Simulation summary

r2SCAN+D3(BJ)-ATM gives a neutral missing Si atom (v_Si) in lutetium pyrosilicate (Lu2Si2O7) (P21/c, No. 14) (supercell of 44 atoms) a net spin moment of the cell of 4 μB and a largest spin moment on one atom of 0.896 μB.